{"formula": "In2Sc3Te6", "sg": "C2/m, no. 12", "case": "bismuth dopant on an indium site, 1 out of 6", "xc": "HSE06", "remark": "doubtful: it includes the strain energy of another functional's geometry", "substitutional energy [eV]": 0.51}
{"formula": "Ca2InZn2", "sg": "P4/mbm, no. 127", "case": "silver dopant on an indium site, 1 out of 6", "xc": "HSE06", "remark": "doubtful: it includes the strain energy of another functional's geometry", "substitutional energy [eV]": 0.63}
{"formula": "Pd5Cu2Sb", "sg": "Fmmm", "case": "Ga substituting for Sb, 1 in 4", "xc": "HSE06", "substitutional energy [eV]": -0.01}
{"formula": "NbAu2", "sg": "P6/mmm", "case": "Sc substituting for Nb, 1 in 9", "xc": "OFR2", "remark": "doubtful: it includes the strain energy of another functional's geometry", "substitutional energy [eV]": -1.70}
{"formula": "ScCuSnS3", "sg": "P21/m", "case": "Pb substituting for Cu, 1 in 6", "xc": "r2SCAN+rVV10+SOC", "remark": "doubtful: it includes the strain energy of another functional's geometry", "substitutional energy [eV]": 1.97}
{"formula": "C4SiTiW2", "sg": "P3m1, no. 156", "case": "nitrogen dopant on a carbon site (next to 4 W), 1 out of 16", "xc": "HSE06", "substitutional energy [eV]": -1.03}
{"formula": "PtRh2", "sg": "P-3m1, no. 164", "case": "silver dopant on a platinum site, 1 out of 9", "xc": "PBEsol", "substitutional energy [eV]": 0.82}
{"formula": "GaAl5", "sg": "P-3m1", "case": "In substituting for Ga, 1 in 4", "xc": "PBEsol", "substitutional energy [eV]": 0.51}